Computed values

## polar Pca2₁ phase of ZrO2 with 3.12 cat.% Mg and 6.25 cat.% Ta, σ = 0, Zr29Ta2MgO64 SQS (one configuration), homogeneous P reversal through Pbcm, O anions traversing the metal planes
r²SCAN+rVV10 results
remark: this method missed its lab check; real films switch at far lower fields
ideal coercive field from the steepest point of the switching energy profile, forward: 13.5 MV/cm
ideal coercive field from the steepest point of the switching energy profile, backward: 13.6 MV/cm

## MgZnO2:Ce (space group Pmc2₁) with Ce substituting 6.25% of Mg, [Ce_Mg] = 1.3×10²¹ cm⁻³, atomically ordered alloy, neutral dopants on a regular lattice, r2SCAN cell of the dopant-free crystal, SOC off
TASK on r²SCAN geometries results
remark: not checked against measurements
unfolded-band spectral weight at kF: 74 %
projection of the band onto Ce atoms at the Fermi surface: 24 %
site-projected band weight at the Fermi surface (replaced atom, before doping): 0.5 %

## MgO (space group Fm-3m), F on O's site next to Ga on Mg's site, charge +1, spin 1/2, about C4v symmetry
DD-PBE0 on HSE06 geometries results
remark: this charge is never the stable one
spin population summed over all F atoms: 0.10 electrons
spin population summed over all Ga atoms: 0.42 electrons
spin population summed over all Mg atoms: 0.07 electrons
spin population summed over all O atoms: 0.41 electrons

## amorphous InGaZnO4 bearing 6.9 OH groups per square nanometer, C atom (in C5H8InO3; bonded to 3 H and C; one of 2 alike) of the adsorbed product of the step O-In(acac)2* + H2O → O-In(OH)(acac)* + Hacac (earlier: In(acac)3 binds at O-H and loses acac as Hacac), adsorbed at a surface density of 0.86 × 10¹⁴ per cm²
HSE06 ΔSCF on r²SCAN+rVV10 geometries results
remark: not checked against measurements; one small patch, and a learned potential made the glass; the surface is metastable, as it has a lower form; the product may have lower forms
core-level C 1s binding-energy shift (relative to C bonded to 3 H and C in gaseous In(acac)3): -1.13 eV

## single tungsten atom in place of N in the top plane of the TiN (100) surface, W moves off-site on relaxation
r²SCAN+rVV10 on rescaled rev-vdW-DF2 geometries results
remark: the same calculation in rev-vdW-DF2 missed its lab check on pure metals
substitution energy E_sub, W on N site, μ_W = μ(bulk W), μ_N = μ(NH3, gas) − 3/2 μ(H2): 6.10 eV
energy of the impurity at this site relative to the same kind of site 4.3 Å deep (negative means more stable here): -5.46 eV

## Zn atom occupying an Ta site in amorphous Ru37Ta37N26, avg. over sites
r2SCAN results
remark: not checked against measurements; a learned potential made the glass; other atoms move most in some hops; only 2 sites gave a value; sites were chosen for an easy hop of the host's atom
vacancy exchange barrier with a neighboring Ta vacancy: 0.34 eV
ΔEa vs Ta self-diffusion, vacancy hop (barrier difference − binding): -0.78 eV

## gas-phase reaction [La(OMe)3]2 → 2 La(OMe)3
a collision-limit estimate on r²SCAN-D4//PBE0-D3(BJ) results
remark: not checked against measurements
log10 of an upper bound on the high-pressure rate constant in s⁻¹ at 200 °C: -2.6
log10 of an upper bound on the high-pressure rate constant in s⁻¹ at 300 °C: 1.2

## clean (111) surface of iridium, band of the antisymmetric Mo-F stretch of F bonded to Ir and Mo (one mode per cell) at the reacting site after the step MoF6 → MoF5* + F*, 1.0 nm² per periodic cell
r²SCAN+rVV10 results
remark: the product may have lower forms
average bond length for the stretching mode: 2.141 Å
bond-parallel Cartesian force constant k∥ between the two bonded atoms: 1.8 eV/Å²

## solution reaction H2O2 + Si(OH)3(OSiF2(OH)) → SiF2(OH)(OOH) + Si(OH)4 (solvent: water), 1 M undissociated species in pure water, implicit solvent only
LC-ωPBE-D3(BJ)/SMD//B3LYP-D4 results
remark: checked against only a few measurements
free-energy change ΔG from reactants to products at 25 °C: 37.5 kJ/mol

## cubic yttrium oxide, Hf-N pair (Hf_Y–N_O), most stable configuration of each charge state
HSE06 results
remark: the supercell may bias an open shell's anisotropy; unreliable, as a carrier is only weakly bound; not checked against measurements
change in defect formation energy at -1.5% volumetric strain under hydrostatic deformation, charge state -1, Fermi level at the VBM: -30 meV
change in defect formation energy at +1.5% volumetric strain under hydrostatic deformation, charge state -1, Fermi level at the VBM: 29 meV
change in defect formation energy at -2% biaxial strain in the (001) plane, most favorable orientation, charge state -1, Fermi level at the VBM: -76 meV
change in defect formation energy at +2% biaxial strain in the (001) plane, most favorable orientation, charge state -1, Fermi level at the VBM: -16 meV
ΔE_form (-1% strain, uniaxial stress ∥ [110], q = -1, EF at VBM, most stable orientation): -34 meV
ΔE_form (+1% strain, uniaxial stress ∥ [110], q = -1, EF at VBM, most stable orientation): -14 meV

## (10-10) surface of wurtzite ZnO, originally clean, then F-substituted (O replaced by 2 F, 6.0 per nm²), recoil ejection of ZnF from the surface, outward-normal kick to the whole ZnF group incl. shared ligands, 1 Zn-O, 2 Zn-F and 1 F-Zn bonds to the surface, Zn 0.75 Å below the highest atom, 1.34 nm² cell, 0 K
RPBE on r²SCAN geometries results
remark: not checked against measurements
unrelaxed removal energy of neutral ZnF (all atoms fixed): 6.54 eV

## gas-phase ligand-exchange TS for ReF6 + BH3 → ReHF5 + BH2F, on the doublet potential energy surface, step 1 of 2
ωB97X-D3(BJ) results
separation of the boron and fluorine atoms between which the reaction forms a bond: 1.84 Å
B-F Mayer bond order (bond formed by the reaction): 0.29